Compound	Symmetry	Case	Theory	Remark	Calculated band gap [eV]	expt.
Ti3Ir2In3	P-62m	-	HSE06	-	0.00	-
KBa2TaO5	Immm	-	r²SCAN	-	3.74	-
NaLiClBr	Pmm2	-	DD-r²SCANH	-	7.74	-
Ir<sub>3</sub>Zn	Cmmm	-	HSE12	-	0.00	-
RuPtAgAl	F-43m	-	PBEsol	-	0.00	-
InGa3P3Sb	R3m	-	HSE06	-	0.33	-
ordered Hf<sub>0.5</sub>Zr<sub>0.5</sub>Cu	P4mm	-	HSE06	-	0.00	-
IrPt	Pmma	keeping the CoPt lattice	r²SCAN-L	-	0.00	-
Ge<sub>7</sub>STe<sub>6</sub>	R-3m	-	PBEsol	doubtful: the gap is so narrow that the bands may be crossed or inverted	0.10	-
YLuCo<sub>2</sub>C<sub>2</sub>	Fmmm	-	HSE06	-	0.00	-
Ba3As2P4N8O6	P-1	-	LDA	-	3.66	-
Pd<sub>8</sub>Te	I4/mmm	ε = +2% along [001], all other strain components zero	PBEsol	-	0.00	-
AgCu<sub>6</sub>Si	P-6m2	-	HSE06	-	0.00	-
Ag<sub>3</sub>InGa<sub>2</sub>S<sub>6</sub>	C2/m	-	PBE0	-	2.61	-
PbHgSe2	R3m	-	rVV10	-	0.70	-
K2PbHfTe4	P2/m	at 2 GPa	HSE06	-	0.75	-
MgNiTh<sub>2</sub>N<sub>4</sub>	Pmm2	under +3% shear between [001] and [100]	HSE12s	doubtful	1.74	-
BeZn2CdSeTe3	Pm	at 2 GPa	r²SCAN	-	1.40	-
Ta2IrCo3	R-3m	-	LDA	-	0.00	-
SrClI	P3m1	-	HSE06	-	5.20	-
Mg<sub>2</sub>GeSe<sub>4</sub>	Fd-3m	P = 4.5 GPa	PBE0	-	1.02	Mg2GeSe4 (orthorhombic, Pnma) at ambient pressure: band gap 2.02 eV (single crystal)
KZnAuSe2	Cmme	-	evGW@r²SCAN	-	2.68	-
RhNi<sub>2</sub>AgAl<sub>4</sub>	P4/mmm	-	r²SCAN	-	0.00	-
MgGa2GeN4	I-42m	-1.5% uniaxial strain along [001]	LDA (VWN)	-	2.17	-